{"formula": "trititanium pentoxide", "sg": "C2/m, #12", "xc": "rev-vdW-DF2", "shortest O-O distance [Å]": 2.625, "shortest O-Ti distance [Å]": 1.879, "shortest Ti-Ti distance [Å]": 2.676}